crystal  space group  system  measured  theory  result
PbAl₂TiO₆  P4/mmm, no. 123  P = 5 GPa  -  DFT (PBE)  a 3.679 Å; c 7.395 Å; density ρ 6.719 g cm⁻³; average nearest-neighbor distance 1.971 Å; shortest Pb–neighbor distance in the first coordination shell 2.601 Å; distance from Pb to its farthest first-shell neighbor 2.813 Å
chalcopyrite In₀.₅Ga₀.₅P  -  -  In0.5Ga0.5P (phase not stated): band gap = 1.86 eV (lattice-matched to GaAs; varies with ordering)  HSE06@PBE  calculated bandgap energy 1.95 eV
ZrSi₃Ge₄  Amm2, no. 38  -  -  DFT (PBE)  density ρ 4.017 g cm⁻³; average nearest-neighbor distance 2.466 Å; a 3.977 Å; lattice parameter b 8.310 Å; c 11.66 Å; average distance from the Zr site to its 4 nearest neighbors 2.626 Å
Rb₂AgSbCl₆  Fm3̄m, no. 225  same cell size and shape as Cs₂AgSbCl₆  -  DFT (PBEsol)  lowest zone-center optical phonon frequency (negative if imaginary) -45.18 cm-1; orientationally averaged electronic relative permittivity εr,∞ 4.660; direction-averaged n(0) 2.159; birefringence (ne − no) 0.000
ZrNBr  Pmmn, no. 59  -  -  PBE+D3(BJ)  static k value 16.7
ordered In₀.₅Ga₀.₅S₀.₂₅Se₀.₇₅  R3m, no. 160  (0001) in-plane biaxial strain of +1.6%  -  PET-OMAD-S+D3(BJ) (machine-learned potential)  E_strain 3.819 meV atom⁻¹; avg. in-plane stress (+ = tension) 1.493 GPa
ordered Sn₀.₂₅Ge₀.₇₅Te  C2/m, no. 12  [100] axis strained uniaxially by -1.2%  -  DFT (PBEsol)  average volume per atom 26.9 Å³ per atom
SnNiPF  P4/mmm, no. 123  P = 8 GPa  -  DFT-LDA  total magnetic moment per atom 0.17 μ_B/atom